First-principles data

Compound & Symmetry & Case & Method & Remark & Result \\
\hline
scandium aluminate & R3c & +1.6% biaxial strain in the (0001) plane & rigid-ion Morse (force field) & - & strain energy 7.505 meV/atom; direction-averaged in-plane stress σ$_{ip}$ (positive for tension) 7.356 GPa \\
purple plague (AuAl$_2$) & - & +1.5% uniaxial strain along [001], other dimensions held & EAM (force field) & - & strain energy 0.623 meV/atom; uniaxial tensile stress (negative in compression) 0.664 GPa \\
PbCdSeTe & R3m & -3% uniaxial strain along [11-20] & DFT-PBEsol & - & strain energy 4.268 meV/atom; uniaxial tensile stress (negative in compression) -1.629 GPa \\
Cd$_2$Sn$_4$S$_3$Se$_3$ & P2/m & +3% biaxial strain in the (100) plane & PET-OMAD-S (machine-learned potential) & - & strain energy 9.666 meV/atom; direction-averaged in-plane stress σ$_{ip}$ (positive for tension) 2.143 GPa \\
RbKCl$_2$ & P4/mmm & +0.5% uniaxial strain along [100] & DFT-r2SCAN & - & strain energy 0.047 meV/atom; uniaxial tensile stress (negative in compression) 0.087 GPa \\
zinc(II) selenide & - & -3% biaxial strain in the (001) plane & MACE-MPA-0 (machine-learned potential) & - & strain energy 9.771 meV/atom; direction-averaged in-plane stress σ$_{ip}$ (positive for tension) -2.241 GPa \\
marcasite-type ruthenium diarsenide & - & -0.75% uniaxial strain along [010] & SevenNet-l3i5 (machine-learned potential) & - & strain energy 0.484 meV/atom; uniaxial tensile stress (negative in compression) -1.164 GPa \\
ZrSnSSe$_3$ & P3m1 & +2% biaxial strain in the (0001) plane & CHGNet 0.3.0+D3(BJ) (machine-learned potential) & - & strain energy 3.002 meV/atom; direction-averaged in-plane stress σ$_{ip}$ (positive for tension) 0.979 GPa \\
ScIn$_2$GaO$_6$ & R3 & -1.2% biaxial strain in the (0001) plane & r2SCAN+D3(BJ) & - & strain energy 3.866 meV/atom; direction-averaged in-plane stress σ$_{ip}$ (positive for tension) -4.547 GPa \\
PbGe & P6$_3$mc & +1.5% biaxial strain in the (11-20) plane & PET-OMAD-S (machine-learned potential) & - & strain energy 2.579 meV/atom; direction-averaged in-plane stress σ$_{ip}$ (positive for tension) 0.913 GPa \\
LaYAl$_2$O$_6$ & R32 & -2.4% biaxial strain in the (0001) plane & PET-OMAD-S (machine-learned potential) & - & strain energy 17.50 meV/atom; direction-averaged in-plane stress σ$_{ip}$ (positive for tension) -11.18 GPa \\
KLaSn$_2$O$_6$ & P4/mmm & +1.5% biaxial strain in the (110) plane & BLYP+D3(BJ) & - & strain energy 5.422 meV/atom; direction-averaged in-plane stress σ$_{ip}$ (positive for tension) 4.043 GPa \\
Ba$_2$ZrTiO$_6$ & Amm2 & +1% uniaxial strain along [100] & rigid-ion Morse (force field) & doubtful & strain energy 1.045 meV/atom; uniaxial tensile stress (negative in compression) 2.377 GPa \\
TaNb3P4 & C2 & -1.5% uniaxial strain along [100], other dimensions held & rev-vdW-DF2 & - & strain energy 5.184 meV/atom; uniaxial tensile stress (negative in compression) -6.967 GPa \\
Nb$_3$SnSe$_2$S$_6$ & - & ultrathin sheet, +3% biaxial strain in its plane & MACE-MPA-0 (machine-learned potential) & - & strain energy 12.27 meV/atom; average in-plane stress (tensile positive) 1.599 N/m \\
Pb$_2$TiSnO$_6$ & P4mm & -2.4% uniaxial strain along [001] & MACE-MPA-0 (machine-learned potential) & - & strain energy 1.390 meV/atom; uniaxial tensile stress (negative in compression) -1.549 GPa \\
BaSb2 & P21/m & +2.4% uniaxial strain along [001] & PET-MAD-S 1.6 (machine-learned potential) & doubtful: it relaxed to a cell whose proportions differ from the given one's by over 8% & strain energy 1.728 meV/atom; uniaxial tensile stress (negative in compression) 0.638 GPa \\
zinc-blende InSb & F-43m & -1% uniaxial strain along [001] & optB88-vdW & - & strain energy 0.339 meV/atom; uniaxial tensile stress (negative in compression) -0.313 GPa \\
ZrBeSi & P6$_3$/mmc & +1.5% biaxial strain in the (10-10) plane, other dimensions held & revTPSS & - & strain energy 6.809 meV/atom; direction-averaged in-plane stress σ$_{ip}$ (positive for tension) 5.025 GPa \\
CoNi$_4$Si$_{10}$ & Immm & +2% uniaxial strain along [001] & MACE-MPA-0 (machine-learned potential) & - & strain energy 2.618 meV/atom; uniaxial tensile stress (negative in compression) 3.125 GPa \\
IrRh & P4/mmm & -2.25% biaxial strain in the (001) plane, other dimensions held & PET-OMAD-S (machine-learned potential) & - & strain energy 35.27 meV/atom; direction-averaged in-plane stress σ$_{ip}$ (positive for tension) -19.18 GPa \\
Bi$_4$S$_3$Te$_3$ & - & ultrathin sheet, +3% uniaxial strain in its plane, at right angles to a shortest lattice vector, other dimensions held & PET-OMAD-S (machine-learned potential) & - & strain energy 4.069 meV/atom; uniaxial stress (tension positive) 1.425 N/m \\
Sn2STe & - & sheet, +4% biaxial strain in its plane & DFT-PBE & - & strain energy 27.32 meV/atom; average in-plane stress (tensile positive) 2.045 N/m \\
Fe$_2$Ni$_5$ & C2/m & +1.5% biaxial strain in the (001) plane & SevenNet-l3i5 (machine-learned potential) & - & strain energy 2.530 meV/atom; direction-averaged in-plane stress σ$_{ip}$ (positive for tension) 2.375 GPa \\
C15 MgCu$_2$ & - & -2.25% biaxial strain in the (111) plane & PET-OMAD-S (machine-learned potential) & - & strain energy 8.578 meV/atom; direction-averaged in-plane stress σ$_{ip}$ (positive for tension) -4.651 GPa \\
hcp Mg & P63/mmc & -3.6% biaxial strain in the (11-20) plane & MEAM (force field) & - & strain energy 13.07 meV/atom; direction-averaged in-plane stress σ$_{ip}$ (positive for tension) -2.506 GPa \\
YLuO3 & P3m1 & +2% biaxial strain in the (11-20) plane & DFT-PBE & - & strain energy 6.031 meV/atom; direction-averaged in-plane stress σ$_{ip}$ (positive for tension) 3.809 GPa \\
hexagonal iron(II) telluride & P6$_3$/mmc & +0.5% uniaxial strain along [0001] & DFT (LDA) & doubtful & strain energy 0.288 meV/atom; uniaxial tensile stress (negative in compression) 0.743 GPa \\
Ga$_2$AlBP$_4$ & Pm & -3% biaxial strain in the (001) plane & RPBE+D3 & - & strain energy 22.57 meV/atom; direction-averaged in-plane stress σ$_{ip}$ (positive for tension) -6.764 GPa \\
wurtzite GaAs & P63mc & -1.2% biaxial strain in the (0001) plane & Tersoff (force field) & - & strain energy 2.878 meV/atom; direction-averaged in-plane stress σ$_{ip}$ (positive for tension) -1.722 GPa \\
Sc2InN3 & C2/m & +2.4% biaxial strain in the (001) plane & DFT-PBEsol & doubtful: it includes the strain energy of another functional's geometry & strain energy 24.64 meV/atom \\
LiInW2O8 & C2/c & +1.5% shear strain between [100] and [010] & DFT-PBEsol & - & strain energy 0.302 meV/atom; τ 0.556 GPa \\